| Crystal | Space group | System | Method | Result |
|---|---|---|---|---|
| Ga₆P₂As₃Sb(010) surface | Cm | 17.9 Å film | HSE06 | VBM depth below vacuum 5.17 eV |
| Ag₃Pt₅ | C2/m | Mg_Ag (site 1 of 2), 1 in 9 | HISS | density of states within about 0.4 eV of the Fermi energy 0.504 states/eV per atom |